First-principles data

At the PBEsol+DMFT level, ScCo3B2 (P6/mmm) shows a largest lasting moment of a d shell in the paramagnet of 0.130 μB, a largest instantaneous moment of a d shell of 1.407 μB and a mass enhancement of the quasiparticles of 1.293. According to DFT (PBEsol), intermetallic Be₄IrAl (#216) has a bulk modulus of 190 GPa. According to r2SCAN meta-GGA, Cr2TiTe4 (C2/m) has a formation energy of -0.6 eV/atom. According to BEEF-vdW, Ti2CoSb (P21/m) (remark: doubtful: it includes the strain energy of another functional's geometry) has a formation energy of -0.3 eV/atom.